Computed values

- SrCuSb (P63/mmc), neutral Cu-on-Sb antisite, 24-atom cell, from the pure elements: r2SCAN defect formation enthalpy ΔHf 3.26 eV
- chalcopyrite AgGaS2 (I-42d), (110) surface, 4.1 Å film: vdW-DF ionization potential 6.29 eV
- CuAu-ordered GaP0.5As0.5, neutral P-on-As antisite defect, 32-atom simulation cell, with respect to the elemental phases: SevenNet-l3i5 (machine-learned potential) defect formation enthalpy ΔHf -0.12 eV
- cubic CdSr (#221), Ba dopant on a Sr site, 1 out of 16: r2SCAN substitutional energy 0.03 eV